Calculated properties

## C3H8N2O in P21/c
r2SCAN+rVV10 results
VB1–VB2 splitting: 0.00 eV

## Nd3DyS6 in R-3
r2SCAN+rVV10 results
VB1–VB2 splitting: 0.00 eV

## C12H21NO in P21
r2SCAN+rVV10 results
VB1–VB2 splitting: 0.00 eV

## NaTlCl4 in I41/a
r2SCAN+rVV10 results
VB1–VB2 splitting: 0.00 eV

## TlPbInBr6 in P-31c
r2SCAN+rVV10 results
VB1–VB2 splitting: 0.19 eV

## Na3CaB5O10 in P-1
DFT-r2SCAN results
VB1–VB2 splitting: 0.11 eV

## Ba2TaO3N in Immm
DFT-r2SCAN results
VB1–VB2 splitting: 0.67 eV

## Y2Si4CN6 in P21/c
DFT-r2SCAN results
VB1–VB2 splitting: 0.00 eV

## Rb2SrCeO4 in P2/m
DFT-r2SCAN results
VB1–VB2 splitting: 0.18 eV

## Cs2Li2SnBr6 in C2/m
r2SCAN+rVV10 results
VB1–VB2 splitting: 1.22 eV

## BaScTe2F in P4/mmm
r2SCAN+rVV10 results
VB1–VB2 splitting: 0.47 eV

## TlGaO2 in Ima2
DFT-r2SCAN results
VB1–VB2 splitting: 0.56 eV